Calculated properties

TiSrO3 (space group Amm2)
functional: DFT-PBEsol
E_form: -3.24 eV atom⁻¹
measured: TiSrO3 (cubic, Pm-3m): formation enthalpy = -1684 kJ/mol

bcc Fe (space group Im-3m)
functional: BLYP
mean density of states in a window of roughly ±0.2 eV centred on EF: 1.017 states/eV per atom
Fermi velocity averaged over the Fermi surface: 3.896 10⁵ m/s
spin polarisation near the Fermi level: 41.57 %
isotropic shear modulus μ (Hill approximation): 62.71 GPa
E_VRH: 166.5 GPa
elastic stiffness coefficient c11: 233.1 GPa
measured: shear modulus = 81.4 GPa (α), Young's modulus = 211.4 GPa (bcc), C11 = 230 GPa (α, single crystal, 298 K)

TiO2 (space group P3221), under uniaxial strain of -0.8% in the [1-100] direction
functional: DFT-r2SCAN
remark: doubtful
hole effective mass (harmonic mean over directions): 1.732 m0
measured: unstrained TiO2 (anatase, I41/amd): hole mass = 0.8 m_e (298 K)

Co3Lu2Si5 (space group Ibam)
functional: DFT-PBE
mean density of states in a window of roughly ±0.4 eV centred on EF: 0.494 states/eV per atom
spin polarisation near the Fermi level: 1.11 %
largest local spin magnetic moment μ_spin: 0.240 μ_B

Nb3Ta2N5 (space group C2/m), at a pressure of 8 GPa
functional: DFT-r2SCAN
lattice parameter along the a axis: 10.27 Å
unit-cell edge length b: 3.062 Å
c-axis length: 7.798 Å
crystallographic density Dx: 11.23 g/cc
mean nearest-neighbour distance: 2.144 Å
shortest N–neighbor distance in the first coordination shell: 2.111 Å

Pb3Ga (space group P63/mmc), +3% equibiaxial strain in (0001), other strain components zero
functional: SCAN
mean density of states in a window of roughly ±0.2 eV centred on EF: 0.559 states/eV per atom
mean in-plane normal stress in the tension-positive convention: 2.694 GPa

CrRb2F6 (space group Fm-3m), (001) biaxial strain, ε = +3%
functional: MACE-MPA-0 (machine-learned potential)
E(ε) − E(0): 1.105 meV atom⁻¹
mean in-plane normal stress in the tension-positive convention: 0.434 GPa

Bi2S3, isolated sheet
functional: DFT-HSE06
conduction band minimum below the vacuum level: 5.11 eV

Co6WTa (space group P-6m2)
functional: PET-OMat-S (machine-learned potential)
elastic stiffness coefficient c44: 109.2 GPa
Poisson's ratio (Voigt–Reuss–Hill average): 0.281
longitudinal wave velocity of the polycrystalline aggregate: 5.670 km/s
polycrystalline transverse sound velocity: 3.127 km/s
Debye temperature from elastic constants: 456.4 K

SnMg2GeO6 (space group R3)
functional: MACE-MPA-0 (machine-learned potential)
E_form: -2.21 eV atom⁻¹

21R-SiC (space group R3m)
functional: DFT-r2SCAN
theoretical direct band gap: 3.386 eV
measured: SiC (cubic, F-43m): smallest direct gap = 6.0 eV (300 K)

WSnO5 (space group Pm), under uniaxial strain of +3.6% in the [001] direction
functional: DFT-r2SCAN
remark: doubtful
me*: 0.40 m0